crystal	space group	case	functional	remark	E_f [eV]
Hf5Sn4	P63/mcm	neutral Hf vacancy (7-fold site), 36-atom cell, Hf-rich	PET-OMAD-S (machine-learned potential)	-	1.64
Mg₃S₂Se	Cc	neutral Se_Mg (site 1 of 3), 48-atom cell, chemical potentials of the pure elements	r2SCAN	-	5.04
Ti₂Nb₂CN₃	P4mm	neutral V_Nb (next to 4 C and 2 N), 32-atom cell, chemical potentials of the pure elements	PBEsol	-	3.82
yttrium zinc germanide Y₂Zn₆Ge₃	P31m	neutral V_Ge, 33-atom cell, chemical potentials of the pure elements	HSE06	doubtful: it includes the strain energy of another functional's geometry	1.54
intermetallic Ca₃MgIn₁₂	P4/mmm	neutral V_In (site 5 of 5), 32-atom cell, chemical potentials of the pure elements	HSE06	doubtful: it includes the strain energy of another functional's geometry	0.61
In6P2As3Sb	C2	neutral Sb-on-P antisite (site 1 of 2), 36-atom cell, from the pure elements	PBEsol	-	0.39
gold indium tin antimonide Au₄In₃Sn₃Sb₂	Cm	neutral Sn_Au (next to 5 In and 3 Sb), 36-atom cell, chemical potentials of the pure elements	HSE06	doubtful: it includes the strain energy of another functional's geometry	1.43
Cd₂STe	P3m1	neutral Te_Cd (site 4 of 6), 36-atom cell, chemical potentials of the pure elements	HSE06	-	2.56
hafnium zirconium niobium nitride Hf₂ZrNbN₄	P4/mmm	neutral Nb_Zr, 32-atom cell, chemical potentials of the pure elements	PET-OMat-S (machine-learned potential)	-	1.62
Mo2V2Se7Te	Cm	neutral V interstitial, 24-atom cell, from the pure elements	vdW-DF2	doubtful: it includes the strain energy of another functional's geometry	1.12
intermetallic Cu₄Al₃	R3̄	neutral Cu_Al, Al-rich limit, 28-atom supercell	PBEsol	-	0.26
CdHgGeSe4	I-4	neutral Cd-on-Hg antisite, 35-atom cell, from the pure elements	PET-OMat-S (machine-learned potential)	-	-0.82